Simulation summary

Compound  Functional  Result
H in Rh-doped Ir (200 ppm Rh, 530 °C)  Ours   (LDA)  migration barrier ΔE_m 0.510 eV; trap binding energy E_b 0.134 eV; log10 of the effective Sieverts' constant in mol m⁻³ Pa^−0.5 -4.52; log10 of the permeation coefficient in mol/(m·s·√Pa) -14.35
H in W with 8 ppm vacancies at 475 °C  PBE  migration barrier ΔE_m 0.159 eV; trap binding energy E_b 1.29 eV